Computed values

antifluorite Mg2Ge, inner-shell 3d5/2 electrons of Ge atoms by HSE06 → binding energy from the valence band top 28.12 eV